{"formula": "AlN", "case": "Na_Al, charge +2, spin 1, about C3v symmetry, nucleus: Al with 4 N at 1.87 to 1.91 Å, 3.25 Å from the atom with the most spin, mean of 3 alike", "xc": "DD-PBE0 on HSE06 geometries", "remark": "the ground state is unsure; may be spin-contaminated", "²⁷Al quadrupolar coupling constant [MHz]": 5.69, "Voronoi spin population of the atom [electrons]": 0.002}
{"formula": "theta-Al2O3", "sg": "C2/m", "case": "Hf on Al's site next to Si on Al's site, charge -1, spin 1/2, on the Al site with 4 O at a mean 1.77 Å and the Al site with 6 O at a mean 1.93 Å, about Cs symmetry, nucleus: Al with 4 O at 1.76 to 1.81 Å, 2.98 Å from the atom with the most spin, mean of 2 alike", "xc": "PBEsol on HSE06 geometries", "²⁷Al quadrupolar coupling constant [MHz]": -5.45, "Voronoi spin population of the atom [electrons]": 0.154}